Relaxed structures from a DFT study of Al on Si's site next to interstitial O in SiC (P63mc); 4H polytype

They can include metastable forms, forms that only their symmetry keeps from distorting, and reference structures, such as a clean host or a free molecule. Many lattices were held, and may come from another functional. Learned potentials proposed many of the starting structures, and made any amorphous part.

A supercell with the defect (1 Al, 48 C, 1 O and 47 Si atoms, net moment 1 μB), relaxed in r2SCAN:
97
Lattice="9.2337 5.3311 0 -9.2337 5.3311 0 0 5.3311 10.0772" pbc="T T T"
Si -1.512 2.644 0.004
Si -0.001 5.323 0
Si 1.512 7.974 0.003
Si 0.001 10.654 0
Si -6.278 5.208 0.118
Si -2.956 5.208 0.118
C -1.526 2.651 1.896
C 1.543 2.658 1.885
C 0.001 5.318 1.893
C 3.078 5.322 1.877
C 6.156 5.323 1.877
C -4.617 7.961 1.94
C -1.543 7.989 1.885
C 1.527 7.982 1.895
C 4.617 7.991 1.888
C -0.001 10.649 1.894
C -6.202 5.292 1.966
C -3.031 5.291 1.967
Si 0.01 1.763 2.522
Si -4.616 4.437 2.526
Si 1.544 4.434 2.511
Si 4.618 4.423 2.51
Si -6.157 7.099 2.529
Si -3.074 7.099 2.529
Si -0.008 7.094 2.521
Si 3.072 7.097 2.507
Si 6.164 7.097 2.508
Si -1.542 9.765 2.512
Si -1.508 4.413 2.566
Si 1.51 9.744 2.566
C -1.523 4.434 4.444
C 1.537 4.442 4.406
C -6.163 7.115 4.421
C -3.068 7.115 4.422
C -0.004 7.103 4.416
C 3.076 7.115 4.396
C 6.16 7.114 4.396
C -4.616 9.779 4.406
C -1.534 9.773 4.407
C 1.526 9.764 4.443
C 4.618 9.813 4.389
C 0.007 12.434 4.416
Si -3.069 5.346 5.035
Si 3.07 5.331 5.003
Si -7.695 8 5.041
Si -4.616 8.001 5.034
Si -1.537 8.001 5.041
Si 1.532 7.99 5.042
Si 4.618 8.05 4.958
Si 7.703 7.99 5.042
Si -3.069 10.662 5.004
Si 3.07 10.677 5.035
Si 0.006 5.333 5.05
Si -0.005 10.664 5.05
C 4.617 8.102 6.797
C 0.009 5.343 6.936
C -4.617 8.012 6.93
C -1.539 8.018 6.927
C 1.534 7.998 6.923
C -6.15 10.677 6.906
C -3.084 10.677 6.905
C -0.01 10.674 6.936
C 3.07 10.694 6.913
C 6.163 10.694 6.913
C -1.535 13.329 6.923
C 1.538 13.349 6.926
Si -4.617 11.654 7.242
Si 3.057 8.925 7.533
Si 6.174 8.925 7.532
Si -1.532 6.241 7.557
Si 1.549 6.232 7.564
Si -6.153 8.896 7.561
Si -3.083 8.896 7.561
Si -0.002 8.896 7.563
Si -1.552 11.563 7.564
Si 1.53 11.571 7.557
Si 4.616 11.564 7.552
Si -0.001 14.227 7.563
O -4.616 12.129 8.837
C 2.982 8.963 9.398
C 6.251 8.964 9.397
C 4.617 11.549 9.446
C -1.512 6.232 9.451
C 1.558 6.214 9.463
C -6.183 8.83 9.46
C -3.052 8.83 9.46
C -0.009 8.883 9.455
C -1.559 11.546 9.462
C 1.511 11.562 9.451
C 0.007 14.214 9.455
C -4.618 11.171 9.823
Si 1.548 8.012 10.067
Al 4.617 8.187 10.061
Si 3.052 10.678 10.056
Si 6.183 10.679 10.056
Si -1.548 13.343 10.066
Si 4.617 13.308 10.076

A supercell with the defect (1 Al, 48 C, 1 O and 47 Si atoms, net moment 1 μB), relaxed in HSE06:
97
Lattice="9.2337 5.3311 0 -9.2337 5.3311 0 0 5.3311 10.0772" pbc="T T T"
Si -1.512 2.643 0.003
Si -0.001 5.323 -0.001
Si 1.513 7.974 0.003
Si 0.001 10.654 0
Si -6.278 5.207 0.118
Si -2.956 5.207 0.118
C -1.526 2.651 1.896
C 1.542 2.658 1.885
C 0 5.318 1.893
C 3.079 5.322 1.878
C 6.155 5.322 1.878
C -4.617 7.962 1.943
C -1.542 7.989 1.885
C 1.527 7.982 1.896
C 4.617 7.991 1.888
C 0 10.649 1.894
C -6.202 5.292 1.966
C -3.031 5.292 1.967
Si 0.01 1.763 2.522
Si -4.616 4.437 2.525
Si 1.543 4.434 2.511
Si 4.618 4.423 2.512
Si -6.158 7.099 2.529
Si -3.074 7.1 2.53
Si -0.008 7.094 2.521
Si 3.072 7.097 2.508
Si 6.163 7.097 2.508
Si -1.542 9.765 2.511
Si -1.508 4.413 2.566
Si 1.51 9.744 2.566
C -1.523 4.433 4.445
C 1.537 4.442 4.406
C -6.163 7.115 4.421
C -3.068 7.115 4.422
C -0.004 7.103 4.416
C 3.076 7.114 4.397
C 6.16 7.114 4.397
C -4.616 9.779 4.407
C -1.534 9.773 4.407
C 1.526 9.764 4.444
C 4.618 9.813 4.389
C 0.006 12.434 4.416
Si -3.069 5.346 5.034
Si 0.006 5.332 5.05
Si 3.07 5.331 5.003
Si -7.695 8 5.041
Si -4.616 8 5.034
Si -1.537 8 5.041
Si 1.532 7.989 5.042
Si 4.618 8.05 4.957
Si 7.703 7.989 5.042
Si -3.069 10.662 5.004
Si -0.005 10.664 5.05
Si 3.07 10.677 5.034
C 4.617 8.103 6.797
C 0.009 5.343 6.936
C -4.617 8.012 6.93
C -1.539 8.018 6.927
C 1.534 7.998 6.923
C -6.151 10.677 6.906
C -3.084 10.676 6.905
C -0.01 10.674 6.936
C 3.07 10.694 6.913
C 6.163 10.695 6.913
C -1.535 13.329 6.923
C 1.538 13.349 6.926
Si -4.617 11.655 7.241
Si 3.057 8.925 7.532
Si 6.175 8.925 7.531
Si -1.532 6.241 7.557
Si 1.548 6.232 7.564
Si -6.153 8.896 7.561
Si -3.082 8.896 7.562
Si -0.001 8.896 7.563
Si -1.551 11.562 7.564
Si 1.53 11.571 7.557
Si 4.616 11.564 7.552
Si -0.001 14.227 7.563
O -4.616 12.124 8.839
C 2.979 8.965 9.397
C 6.254 8.965 9.395
C 4.617 11.548 9.446
C -1.511 6.232 9.451
C 1.557 6.214 9.463
C -6.183 8.829 9.46
C -3.051 8.83 9.46
C -0.009 8.883 9.455
C -1.559 11.546 9.462
C 1.51 11.562 9.451
C 0.008 14.214 9.455
C -4.618 11.17 9.814
Si 1.546 8.012 10.066
Al 4.617 8.196 10.064
Si 3.051 10.679 10.056
Si 6.184 10.68 10.055
Si -1.546 13.343 10.066
Si 4.617 13.308 10.076

A supercell with the defect (1 Al, 48 C, 1 O and 47 Si atoms, net moment 1 μB), relaxed in PBEsol:
97
Lattice="9.2337 5.3311 0 -9.2337 5.3311 0 0 5.3311 10.0772" pbc="T T T"
Si -1.513 2.648 0.003
Al 4.617 2.844 0
Si -0.001 5.323 -0.001
Si 1.514 7.978 0.003
Si 0.001 10.655 0
Si -6.275 5.219 0.12
Si -2.958 5.219 0.121
C -1.526 2.651 1.895
C 1.543 2.656 1.885
C 0 5.317 1.893
C 3.079 5.322 1.877
C 6.155 5.322 1.877
C -1.542 7.987 1.885
C 1.527 7.982 1.895
C 4.617 7.992 1.887
C 0 10.648 1.893
C -6.204 5.292 1.971
C -3.03 5.292 1.972
C -4.617 7.961 1.96
Si 0.01 1.761 2.522
Si -4.616 4.439 2.523
Si 1.543 4.432 2.51
Si 4.618 4.426 2.512
Si -6.161 7.097 2.534
Si -3.071 7.097 2.535
Si -0.008 7.093 2.521
Si 3.072 7.097 2.506
Si 6.164 7.097 2.506
Si -1.542 9.763 2.51
Si -1.506 4.411 2.567
Si 1.508 9.742 2.567
C -1.523 4.432 4.447
C 1.535 4.44 4.404
C -6.165 7.114 4.425
C -3.066 7.114 4.425
C -0.004 7.101 4.415
C 3.076 7.114 4.394
C 6.161 7.113 4.394
C -4.616 9.779 4.407
C -1.532 9.771 4.404
C 1.526 9.763 4.445
C 4.618 9.817 4.387
C 0.006 12.433 4.415
Si 4.618 8.051 4.949
Si -3.068 5.345 5.036
Si 3.068 5.33 5
Si -7.697 8 5.043
Si -4.616 7.999 5.035
Si -1.536 8 5.043
Si 1.533 7.988 5.043
Si 7.702 7.988 5.043
Si -3.067 10.66 5
Si 3.07 10.675 5.036
Si 0.006 5.332 5.051
Si -0.005 10.663 5.051
C 4.616 8.106 6.79
C 0.009 5.342 6.937
C -4.617 8.011 6.93
C -1.538 8.017 6.928
C 1.535 7.997 6.924
C -6.156 10.672 6.9
C -3.08 10.671 6.899
C -0.01 10.674 6.936
C 3.07 10.692 6.915
C 6.163 10.693 6.915
C -1.536 13.328 6.924
C 1.537 13.348 6.928
Si -4.618 11.647 7.216
Si 3.06 8.921 7.533
Si 6.171 8.921 7.533
Si -1.533 6.24 7.558
Si 1.548 6.231 7.564
Si -6.153 8.896 7.56
Si -3.083 8.896 7.56
Si 0 8.896 7.563
Si -1.551 11.562 7.564
Si 1.53 11.571 7.557
Si 4.616 11.563 7.553
Si -0.003 14.226 7.563
O -4.616 12.128 8.816
C 2.984 8.959 9.399
C 6.249 8.96 9.398
C 4.617 11.55 9.447
C -1.513 6.234 9.451
C 1.555 6.215 9.461
C -6.18 8.836 9.458
C -3.056 8.837 9.458
C -0.008 8.884 9.456
C -1.557 11.547 9.46
C 1.513 11.564 9.451
C 0.007 14.215 9.455
C -4.618 11.213 9.84
Si 1.547 8.01 10.067
Si 3.054 10.677 10.056
Si 6.181 10.679 10.056
Si -1.546 13.341 10.066
Si 4.617 13.312 10.075

A supercell with the defect (1 Al, 48 C, 1 O and 47 Si atoms, net moment 1 μB), relaxed in RPBE:
97
Lattice="9.2337 5.3311 0 -9.2337 5.3311 0 0 5.3311 10.0772" pbc="T T T"
Si -1.513 2.647 0.003
Al 4.617 2.852 0.001
Si -0.001 5.324 -0.001
Si 1.513 7.977 0.003
Si 0.001 10.655 0
Si -6.278 5.215 0.122
Si -2.955 5.215 0.122
C -1.526 2.65 1.895
C 1.543 2.656 1.885
C 0.001 5.318 1.893
C 3.079 5.322 1.877
C 6.155 5.322 1.877
C -1.542 7.987 1.885
C 1.527 7.982 1.895
C 4.617 7.992 1.887
C -0.001 10.648 1.893
C -6.204 5.292 1.972
C -3.029 5.292 1.973
C -4.617 7.961 1.956
Si 0.01 1.762 2.522
Si -4.616 4.438 2.524
Si 1.543 4.433 2.51
Si 4.618 4.425 2.513
Si -6.16 7.098 2.533
Si -3.071 7.098 2.534
Si -0.008 7.093 2.521
Si 3.072 7.097 2.506
Si 6.164 7.097 2.506
Si -1.542 9.763 2.511
Si -1.505 4.411 2.568
Si 1.508 9.742 2.568
C -1.523 4.432 4.447
C 1.535 4.441 4.404
C -6.164 7.115 4.424
C -3.067 7.115 4.424
C -0.004 7.102 4.415
C 3.076 7.114 4.394
C 6.161 7.114 4.394
C -4.616 9.779 4.407
C -1.532 9.771 4.404
C 1.525 9.763 4.445
C 4.618 9.817 4.388
C 0.006 12.433 4.415
Si 4.618 8.05 4.949
Si -3.068 5.345 5.036
Si 3.068 5.33 5
Si -7.696 8 5.042
Si -4.616 8 5.034
Si -1.536 8 5.042
Si 1.533 7.988 5.042
Si 7.703 7.988 5.043
Si -3.067 10.66 5
Si 3.07 10.676 5.035
Si 0.006 5.332 5.051
Si -0.005 10.663 5.051
C 4.616 8.107 6.79
C 0.009 5.342 6.937
C -4.617 8.012 6.929
C -1.538 8.018 6.928
C 1.535 7.997 6.924
C -6.156 10.672 6.9
C -3.079 10.671 6.899
C -0.01 10.674 6.936
C 3.07 10.693 6.914
C 6.163 10.694 6.915
C -1.536 13.328 6.924
C 1.537 13.348 6.927
Si -4.617 11.648 7.216
Si 3.06 8.922 7.533
Si 6.172 8.922 7.532
Si -1.533 6.24 7.557
Si 1.548 6.231 7.564
Si -6.154 8.896 7.56
Si -3.082 8.896 7.56
Si 0 8.896 7.563
Si -1.551 11.562 7.564
Si 1.53 11.571 7.557
Si 4.616 11.564 7.552
Si -0.003 14.226 7.563
O -4.616 12.126 8.82
C 2.983 8.961 9.399
C 6.25 8.962 9.398
C 4.617 11.549 9.446
C -1.513 6.234 9.451
C 1.556 6.215 9.462
C -6.18 8.835 9.457
C -3.055 8.836 9.458
C -0.008 8.884 9.455
C -1.558 11.547 9.46
C 1.512 11.564 9.45
C 0.007 14.215 9.455
C -4.618 11.199 9.843
Si 1.547 8.011 10.067
Si 3.053 10.678 10.056
Si 6.182 10.679 10.056
Si -1.547 13.342 10.066
Si 4.617 13.311 10.074
